GaAlN2 (P3m1), -2.4% biaxial strain in the (11-20) plane / DFT (PBE) / unit-cell parameter a 3.130 Å / lattice constant c 10.03 Å / mass density 4.774 g cm⁻³ / average nearest-neighbor distance ⟨d_NN⟩ 1.900 Å / shortest center-to-vertex distance in the Ga coordination polyhedron 1.924 Å / maximum first-shell Ga–neighbour separation r_max 1.957 Å
Ni2GaSb (No. 31), -1.2% uniaxial strain along [001] / DFT (PBEsol) / unit-cell parameter a 3.648 Å / unit-cell edge length b 5.562 Å / lattice constant c 5.796 Å / mass density 8.724 g cm⁻³ / average nearest-neighbor distance ⟨d_NN⟩ 2.420 Å / shortest center-to-vertex distance in the Ni coordination polyhedron 2.380 Å